DFT results

r2SCAN+rVV10 gives Ru$_{\mathrm{As}}$ in alpha-As$_{2}$Se$_{3}$ (on the 4e site with 3 Se neighbours at a mean 2.42 Å) (remark: this charge state isn't settled) a distance from the Ru atom to its nearest neighbour, Se (charge +1) of 2.34 Å, a displacement of the Ru atom from the lattice site (charge +1) of 0.33 Å, a distance from the Ru atom to its nearest neighbour, Se (charge 0) of 2.34 Å, a displacement of the Ru atom from the lattice site (charge 0) of 0.31 Å, a distance from the Ru atom to its nearest neighbour, Se (charge -1) of 2.43 Å and a displacement of the Ru atom from the lattice site (charge -1) of 0.53 Å.